- SmScIr4 (F-43m, No. 216): r2SCAN (remark: doubtful: it includes the strain energy of another functional's geometry) formation energy -0.64 eV per atom
- orthorhombic PdSi: PBE formation energy -0.50 eV per atom; vs experiment: formation enthalpy -57.7 kJ/mol (298 K)